When C12H18N2O3S in P-1, No. 2 is calculated with r2SCAN+rVV10, the mean Bader basin volume V_Bader of C is 9.4 Å^3, the mean Bader basin volume V_Bader of H is 5.9 Å^3, the mean Bader basin volume V_Bader of O is 18.1 Å^3, the mean Bader basin volume V_Bader of N is 15.2 Å^3 and the mean Bader basin volume V_Bader of S is 5.6 Å^3.
When Ba2SrGa2As4 in C2/m is calculated with r2SCAN+rVV10, the mean Bader basin volume V_Bader of Ba is 29.1 Å^3, the mean Bader basin volume V_Bader of Sr is 18.8 Å^3, the mean Bader basin volume V_Bader of Ga is 17.2 Å^3 and the mean Bader basin volume V_Bader of As is 34.8 Å^3.
When CeTe4Br6 in C2/m, No. 12 is calculated with r2SCAN+rVV10, the mean Bader basin volume V_Bader of Ce is 18.7 Å^3, the mean Bader basin volume V_Bader of Te is 36.5 Å^3 and the mean Bader basin volume V_Bader of Br is 38.9 Å^3.
When CrZn2Al in P4/mmm, No. 123 is calculated with DFT-r2SCAN, the mean Bader basin volume V_Bader of Cr is 13.3 Å^3, the mean Bader basin volume V_Bader of Zn is 15.8 Å^3 and the mean Bader basin volume V_Bader of Al is 11.7 Å^3.
When Ba5Al5Sn in P-6m2, No. 187 is calculated with DFT-r2SCAN, the mean Bader basin volume V_Bader of Ba is 31.0 Å^3, the mean Bader basin volume V_Bader of Al is 28.4 Å^3 and the mean Bader basin volume V_Bader of Sn is 60.9 Å^3.
We ran r2SCAN+rVV10 on C11H11ClNO5Re in Pc, No. 7 and found that its mean Bader basin volume V_Bader of N is 12.0 Å^3, its mean Bader basin volume V_Bader of H is 6.2 Å^3, its mean Bader basin volume V_Bader of Re is 14.0 Å^3, its mean Bader basin volume V_Bader of C is 9.8 Å^3, its mean Bader basin volume V_Bader of O is 16.6 Å^3 and its mean Bader basin volume V_Bader of Cl is 32.4 Å^3.
We ran DFT-r2SCAN on TiNi4Zn5 in P4/mmm and found that its mean Bader basin volume V_Bader of Ti is 12.1 Å^3, its mean Bader basin volume V_Bader of Ni is 12.1 Å^3 and its mean Bader basin volume V_Bader of Zn is 12.5 Å^3.
When La21Fe8C12Bi7 in Fm-3m, No. 225 is calculated with DFT-r2SCAN, the mean Bader basin volume V_Bader of La is 24.8 Å^3, the mean Bader basin volume V_Bader of Fe is 14.2 Å^3, the mean Bader basin volume V_Bader of C is 15.4 Å^3 and the mean Bader basin volume V_Bader of Bi is 47.9 Å^3.